Calculated properties

Ag2Hg3Ge3S6 in I-4m2 / r2SCAN+rVV10 / shear elastic modulus: 12 GPa / Young's modulus (Y): 33 GPa
tetragonal SrLi2GeS4(110) surface in #121 / DFT-r2SCAN / surface energy: 0.57 J/m²
triclinic BF12C2ClO2(1-11) surface in #1 / r2SCAN+rVV10 / surface energy: 0.08 J/m²
orthorhombic vanadium nickel boride (V4NiB4) in #71, (141) face, no spin / DFT-PBEsol / surface energy: 3.50 J/m²
cubic thulium rhodium telluride (TmRhTe) in #216, element: Te / r2SCAN+rVV10, harmonic / RMS displacement of Te along one axis at 298 K (r2SCAN+rVV10): 0.069 Å
orthorhombic rhodium tungsten oxide (RhWO4) in #65 / r2SCAN+U / K0: 261 GPa
monoclinic titanium rhenium oxide (TiReO4) in #13 / r2SCAN+rVV10 / largest site-resolved magnetic moment: 0.73 μ_B / magnetic polarization J: 0.00 T / energy of the lowest non-ferromagnetic order relative to the ferromagnetic state: -100 meV per magnetic atom
orthorhombic titanium oxide (Ti2O3) in #61, gap: own, wavelength: 880, thickness: 30 / r2SCAN+U with independent particles and r2SCAN+U's gap, at long wavelengths / index of refraction n(λ → ∞) at the independent-particle level: 2.58 / long-wavelength birefringence in the independent-particle approximation: 0.076
rhombohedral yttrium bismuth oxide (YBiO3) in #161 / DFT-HSE06 / V/N: 16.4 A^3/atom
orthorhombic InS / r2SCAN+rVV10 / K0: 34 GPa
Mg3Hf2N4 in R-3m / DFT-r2SCAN / enthalpy of formation: -1.43 eV/atom
TiPdPb in F-43m, temperature: 300 / DFT-HSE06 / largest principal value of the lattice thermal conductivity tensor at 300 K (HSE06, phonon BTE): 10.05 W/(m·K) / isotopically pure mean κL at 300 K (HSE06, BTE): 10.25 W/(m·K) / 4ph share of the total scattering rate of heat-carrying phonons at 300 K (HSE06 phonon BTE): 8.6 % / phonon mean free path at which the normalized cumulative κL reaches 0.5 (BTE with HSE06, T = 300 K): 134.9 nm / κL along a at 300 K (HSE06, BTE): 10.05 W/(m·K) / lattice thermal conductivity along the b axis at 300 K from the Boltzmann transport equation with HSE06: 10.05 W/(m·K)
orthorhombic Rb-Ag-Au compound Rb2AgAu2 in #71 / r2SCAN+rVV10 / spectral width of the hyperbolic region: 0.89 eV / CIELAB chroma C*ab: 6 / L* value: 68 / a* value: 6 / CIELAB yellow-blue coordinate b*: -1 / lowest plasma energy ħω_p over all polarisations: 2.35 eV
orthorhombic Ag-Cd-Zn compound AgCdZn2 in #31 / DFT-r2SCAN / computed VBM–CBM gap: 0.00 eV
monoclinic magnesium tungsten oxide (MgW2O7) in #11 / r2SCANh / magnetic moment: 0.00 Bohr magnetons per atom
tetragonal silver copper tantalum telluride (Ag2CuTaTe4) in #111, temperature: 300 / DFT-r2SCAN / largest principal value of the r2SCAN BTE lattice thermal conductivity tensor at 300 K: 3.22 W/(m·K) / isotopically pure average lattice thermal conductivity at 300 K (r2SCAN, BTE): 2.68 W/(m·K) / four-phonon contribution to the total scattering rate of heat-carrying phonons at 300 K (r2SCAN): 16 % / Λ at κ_cum/κL = 0.5 (r2SCAN phonon BTE, 300 K): 118.1 nm / κL along a at 300 K (BTE, r2SCAN): 2.39 W/(m·K) / κL along b at 300 K (r2SCAN, phonon BTE): 2.39 W/(m·K)
trigonal zinc zirconium titanium nitride (Zn4ZrTi3N8) in #156 / r2SCANh / magnetic moment: 0.00 Bohr magnetons per atom
NaCl-type LaTe / r2SCAN, from the optical spectrum / free-carrier plasma frequency ωp: 4.95 eV
monoclinic cesium rubidium chromium telluride (Cs2Rb8Cr11Te16) in #8, (010) face / DFT-r2SCAN / ionization potential: 2.98 eV
triclinic mercury indium telluride (HgIn6Te4) in #2, (100) face / r2SCAN+rVV10 (remark: perhaps lowered by a distortion) / surface energy: 0.34 J/m²
rhombohedral potassium indium arsenide (KIn2As2) in #166 / vdW-DF3-opt2 / magnetic moment: 0.00 Bohr magnetons per atom
CaSnSe2 in R-3m / DFT-HSE06 / magnetic moment: 0.00 Bohr magnetons per atom
WMo2O6 in P-31m, carriers: both / DFT-HSE06 (remark: without spin-orbit coupling) / effective mass m* of electrons along the axis of smallest mass from the HSE06 hybrid functional: 1.37 m_0 / largest principal electron effective mass (HSE06): 2.11 m_0 / assured electron density-of-states effective mass (HSE06): 4.47 m_0 / Nv*K* (electrons, HSE06): 4.9 / assured Fermi surface complexity factor for electrons from HSE06: 4.9 / minimum same-k energy spacing from the lowest conduction band to the next near the conduction band minimum in HSE06: 0.00 eV
monoclinic hafnium telluride (Hf2Te) in #12 / DFT-r2SCAN / lowest principal value of ρe-ph at 300 K from the r2SCAN functional: 67.69 μΩ·cm